DFT-r2SCAN run on HfWAs2 [No. 26] finished: DOS within ~0.4 eV of E_F = 0.356 states/eV per atom
r2SCAN+rVV10 run on Hf4ZnN2S [No. 187], Se substitutional on N (Se_N), 1 in 8 finished: DOS within ~0.4 eV of E_F = 0.329 states/eV per atom
vdW-DF-cx+SOC run on Mg4CoIr3Sn4 [No. 121] finished: DOS within ~0.4 eV of E_F = 0.467 states/eV per atom
optPBE-vdW run on La4Zn3Ga [No. 166], Y substitutional on La (Y_La) (next to 1 Ga and 7 Zn), 1 in 16 finished: DOS within ~0.4 eV of E_F = 0.961 states/eV per atom
DFT-r2SCAN run on Ni3Si [Pm-3m], Pt substituting for Si, 1 in 8 finished: DOS within ~0.4 eV of E_F = 0.885 states/eV per atom
GAM run on Mg2WPd9 [No. 123], Al substitutional on Mg (Al_Mg), 1 in 8 finished: DOS within ~0.4 eV of E_F = 0.618 states/eV per atom
AM05 run on CuNi2In [No. 63] finished: DOS within ~0.4 eV of E_F = 0.582 states/eV per atom
r2SCAN-L run on MoRu2Ni2 [I4mm] finished: DOS within ~0.4 eV of E_F = 1.259 states/eV per atom
LAK run on Rb2PdF5 [No. 123], Br substitutional on F (Br_F) (6-fold site), 1 in 20 finished: DOS within ~0.4 eV of E_F = 0.056 states/eV per atom
DFT-PBEsol run on BaPt2As2 [No. 139] finished: DOS within ~0.4 eV of E_F = 0.457 states/eV per atom
rev-vdW-DF2 run on La2PdZn4Ga3 [No. 115], neutral La vacancy defect (Vac_La), 30-atom cell finished: DOS within ~0.4 eV of E_F = 0.433 states/eV per atom
WC run on Sr7Pd2Ag2 [No. 44], neutral Ag-on-Sr antisite (Ag_Sr) (next to 3 Ag), 33-atom cell finished: DOS within ~0.4 eV of E_F = 0.541 states/eV per atom
BEEF-vdW run on Ti3Cu4 [No. 139], Cd substitutional on Ti (Cd_Ti) (10-fold site), 1 in 15 finished: DOS within ~0.4 eV of E_F = 0.569 states/eV per atom, spin polarization near the Fermi level = 0.27 %, total spin moment per cell = 0.521 Bohr magnetons, maximum atom-resolved spin moment = 0.097 Bohr magnetons
DFT-PBEsol run on Pt6CuIn [No. 123] (remark: doubtful: the average over energy may be far from the value at the Fermi level itself, and can even change the other way) finished: DOS within ~0.4 eV of E_F = 0.824 states/eV per atom
HSEsol run on GeSiC3 [Imm2] (remark: doubtful: the average over energy may be far from the value at the Fermi level itself, and can even change the other way) finished: DOS within ~0.4 eV of E_F = 0.062 states/eV per atom
DFT-PBEsol run on Pd2SnSe3 [No. 147] finished: DOS within ~0.4 eV of E_F = 0.484 states/eV per atom